Compound, Space group, Functional, Atomic volume [Å^3/atom]
RhMo2Ti5, "Pbam, No. 55", r2SCAN, 16
FrLiSO3·2H2O, "Cm, No. 8", r2SCAN, 13
W5RhIr6, Immm, r2SCAN, 15
MnHBr4, "P-1, No. 2", r2SCAN+U+rVV10, 25
Sn2Sr6Ge, "P-62m, No. 189", r2SCAN, 37
GaLaI4, "C2/m, No. 12", r2SCAN+rVV10, 43
Sn3GaCa4, "Pmm2, No. 25", r2SCAN, 29
AuPd8Si2, "P1, No. 1", r2SCAN, 15
MoWNb, "P3m1, No. 156", r2SCAN, 16
Al4SrSe7, "Pmn21, No. 31", r2SCAN+rVV10, 26
LaYFe10, Pmmm, r2SCAN, 15
Bi2Te, "I41/amd, No. 141", r2SCAN+rVV10, 35
MnBi2Na3S6, "C2/m, No. 12", r2SCAN, 22
Ga2Nb4CN, "P-3m1, No. 164", r2SCAN, 14
WNi2MgO6, "R3, No. 146", r2SCAN+U, 10
Ag2ScY, "Fm-3m, No. 225", r2SCAN, 22
Zn2BaRb2Se4, "C2/m, No. 12", r2SCAN+rVV10, 31
SnAg2Sc, "P4/mmm, No. 123", r2SCAN, 20
NbFeSr2O6, "P4/mmm, No. 123", r2SCAN+U, 13
Rh4WTi5, "P4/mmm, No. 123", r2SCAN, 15
C20H22Cl2N2O6PdS2, "P-1, No. 2", r2SCAN+rVV10, 10
Zn6ZrHf2, "P6/mmm, No. 191", r2SCAN, 17
CuAgS2, "Pmmm, No. 47", r2SCAN, 20
U2LaNa3N6, "C2/m, No. 12", r2SCAN, 16
Pt2FeW, "Pmmm, No. 47", r2SCAN, 15
Sr3Te2S, P-3m1, r2SCAN+rVV10, 34
Sn2Al3RhY3, "P-62m, No. 189", r2SCAN, 22
Gd2Te3, "Pnma, No. 62", r2SCAN+rVV10, 31
ordered Sc3In0.5Al0.5, "P4/mmm, No. 123", r2SCAN, 23
Sn2PaRb3S6, "C2/m, No. 12", r2SCAN+rVV10, 28
6H-CsNiF3, P63/mmc, r2SCAN+U, 15
Sc4O5, "I4/m, No. 87", r2SCAN, 12